Computed values

1. alpha-quartz SiO2 (space group P3221), Zr incorporated on the Si sublattice (Zr_Si), N↑ − N↓ equivalent to 0 μB at q = 0 and 1 μB at q = -1: DFT (r2SCAN) (remark: the same atoms are lower as another defect; from an extrapolated curve; such values missed their lab check) relaxation energy (charge -1, from the geometry of charge 0) 1.58 eV, Huang Rhys factor (charge -1, from the geometry of charge 0) 51
2. β-Si3N4 (space group P63/m), interstitial H, net spin 0 μB at charge +1 and 1 μB at charge 0, in a metastable form at charge 0: DFT (r2SCAN) (remark: one charge is never the lowest (negative U); from an extrapolated curve; such values missed their lab check) relaxation energy (charge 0, from the geometry of charge +1) 1.21 eV, Huang Rhys factor (charge 0, from the geometry of charge +1) 22
3. diamond-cubic Ge, Zn interstitial defect (Zn_i), N↑ − N↓ equivalent to 0 μB at q = +2 and 1 μB at q = +1: DFT (r2SCAN) (remark: one charge would lose its carrier to a band; such values missed their lab check) relaxation energy (charge +2, from the geometry of charge +1) 0.01 eV, Huang Rhys factor (charge +2, from the geometry of charge +1) 0.67, effective phonon energy (charge +2, along the +2/+1 configuration coordinate) 19 meV, relaxation energy (charge +1, from the geometry of charge +2) 0.01 eV, Huang Rhys factor (charge +1, from the geometry of charge +2) 0.66, effective phonon energy (charge +1, along the +2/+1 configuration coordinate) 19 meV
4. baddeleyite-type HfO2, Zr–vacancy complex (Zr_Hf–V_O), 3-fold Hf-coordinated O site, mean distance 2.08 Å, total magnetic moment 1 μB for q = +1 and 0 μB for q = 0, metastable configuration for q = 0: DD-r2SCAN (remark: such values missed their lab check) relaxation energy (charge +1, from the geometry of charge 0) 1.06 eV, Huang Rhys factor (charge +1, from the geometry of charge 0) 33, effective phonon energy (charge +1, along the +1/0 configuration coordinate) 26 meV, relaxation energy (charge 0, from the geometry of charge +1) 0.99 eV, Huang Rhys factor (charge 0, from the geometry of charge +1) 31, effective phonon energy (charge 0, along the +1/0 configuration coordinate) 25 meV
5. monoclinic InGaZnO4 (space group P2/m), H–O complex (H_i–O_i), ordered-cation model, N↑ − N↓ equivalent to 0 μB at q = +1 and 1 μB at q = 0, q = +1 not in its lowest-energy configuration but a metastable one: HISS (remark: a lower electronic state was found; one charge is never the lowest (negative U); from an extrapolated curve; such values missed their lab check) relaxation energy (charge 0, from the geometry of charge +1) 4.59 eV
6. cubic GaP, O incorporated on the P sublattice (O_P), N↑ − N↓ equivalent to 1 μB at q = 0 and 0 μB at q = -1: DFT (r2SCAN) (remark: such values missed their lab check) relaxation energy (charge 0, from the geometry of charge -1) 0.95 eV, relaxation energy (charge -1, from the geometry of charge 0) 0.40 eV
7. 4H-SiC, Co incorporated on the Si sublattice (Co_Si), Si(h) site, total magnetization 0 μ_B (q = +1) and 1 μ_B (q = 0): HISS (remark: such values missed their lab check) relaxation energy (charge +1, from the geometry of charge 0) 0.32 eV, Huang Rhys factor (charge +1, from the geometry of charge 0) 5.0, effective phonon energy (charge +1, along the +1/0 configuration coordinate) 54 meV, relaxation energy (charge 0, from the geometry of charge +1) 0.33 eV, Huang Rhys factor (charge 0, from the geometry of charge +1) 5.0, effective phonon energy (charge 0, along the +1/0 configuration coordinate) 57 meV
8. diamond cubic Si (space group Fd-3m), Mn substitutional (Mn_Si), N↑ − N↓ equivalent to 4 μB at q = -1 and 5 μB at q = -2: HISS (remark: such values missed their lab check) relaxation energy (charge -1, from the geometry of charge -2) 0.11 eV, Huang Rhys factor (charge -1, from the geometry of charge -2) 5.0, effective phonon energy (charge -1, along the -1/-2 configuration coordinate) 23 meV, relaxation energy (charge -2, from the geometry of charge -1) 0.11 eV, Huang Rhys factor (charge -2, from the geometry of charge -1) 4.8, effective phonon energy (charge -2, along the -1/-2 configuration coordinate) 24 meV
9. monoclinic Ga2O3, Te incorporated on the O sublattice (Te_O), at the O site with 3 Ga neighbors (average distance 1.91 Å), spin moment 0 μB in the +4 charge state and 1 μB in the +3 charge state: HISS (remark: the same atoms are lower as another defect; a lower electronic state was found; one charge is never the lowest (negative U); an unsure charge correction; from an extrapolated curve; such values missed their lab check) relaxation energy (charge +3, from the geometry of charge +4) 2.28 eV
10. alpha-Al2O3, Ir incorporated on the Al sublattice (Ir_Al), N↑ − N↓ equivalent to 2 μB at q = -2 and 1 μB at q = -3: DFT (r2SCAN) (remark: one charge is never the lowest (negative U); the spin is unsure; from an extrapolated curve; such values missed their lab check) relaxation energy (charge -3, from the geometry of charge -2) 3.05 eV
11. hexagonal La2O3 (space group P-3m1), vacancy of O, on the O site with 6 La neighbours at a mean 2.73 Å, net spin 0 μB at charge 0 and 1 μB at charge -1: HISS (remark: one charge is never the lowest (negative U); such values missed their lab check) relaxation energy (charge 0, from the geometry of charge -1) 1.05 eV, Huang Rhys factor (charge 0, from the geometry of charge -1) 30, effective phonon energy (charge 0, along the 0/-1 configuration coordinate) 29 meV, effective phonon energy (charge -1, along the 0/-1 configuration coordinate) 28 meV
12. zinc blende Si0.5Ge0.5, vacancy–F complex (V_Ge–F_i), atomically ordered alloy, net magnetization 2 μB/cell (q = -1), 1 μB/cell (q = -2): hybrid DFT (HSE06) (remark: the spin is unsure; such values missed their lab check) relaxation energy (charge -1, from the geometry of charge -2) 0.17 eV, Huang Rhys factor (charge -1, from the geometry of charge -2) 13, effective phonon energy (charge -1, along the -1/-2 configuration coordinate) 13 meV, relaxation energy (charge -2, from the geometry of charge -1) 0.15 eV, Huang Rhys factor (charge -2, from the geometry of charge -1) 12, effective phonon energy (charge -2, along the -1/-2 configuration coordinate) 13 meV
13. zinc blende GaAs, As vacancy (V_As), N↑ − N↓ equivalent to 0 μB at q = +1 and 1 μB at q = 0: HISS (remark: one charge is never the lowest (negative U); such values missed their lab check) relaxation energy (charge +1, from the geometry of charge 0) 0.44 eV, Huang Rhys factor (charge +1, from the geometry of charge 0) 34, effective phonon energy (charge +1, along the +1/0 configuration coordinate) 13 meV, relaxation energy (charge 0, from the geometry of charge +1) 0.48 eV, Huang Rhys factor (charge 0, from the geometry of charge +1) 35, effective phonon energy (charge 0, along the +1/0 configuration coordinate) 14 meV
14. zincite (ZnO), N interstitial defect (N_i), N↑ − N↓ equivalent to 0 μB at q = +3 and 1 μB at q = +2: DFT (r2SCAN) (remark: the same atoms are lower as another defect; a lower electronic state was found; one charge is never the lowest (negative U); one charge would lose its carrier to a band; from an extrapolated curve; such values missed their lab check) relaxation energy (charge +2, from the geometry of charge +3) 1.27 eV, Huang Rhys factor (charge +2, from the geometry of charge +3) 49
15. tetragonal ordered Ge0.25Si0.75 (space group P-4m2), Mn incorporated on the Si sublattice (Mn_Si), ordered alloy, Wyckoff 2g, site coordination 2 Si + 2 Ge, d_avg = 2.38 Å: hybrid DFT (HSE06) (remark: unreliable, as a larger cell changes the relaxation energy greatly; this method missed its lab check on levels) relaxation energy (electron capture at charge 0) 0.14 eV, mean phonon energy (electron capture at charge 0) 29 meV
16. wurtzite GaN (space group P63mc), Ir on Ga's site, net spin 2 μB at charge 0 and 3 μB at charge -1: HISS (remark: such values missed their lab check) relaxation energy (charge 0, from the geometry of charge -1) 0.72 eV, Huang Rhys factor (charge 0, from the geometry of charge -1) 19, effective phonon energy (charge 0, along the 0/-1 configuration coordinate) 33 meV, relaxation energy (charge -1, from the geometry of charge 0) 0.73 eV, Huang Rhys factor (charge -1, from the geometry of charge 0) 20, effective phonon energy (charge -1, along the 0/-1 configuration coordinate) 32 meV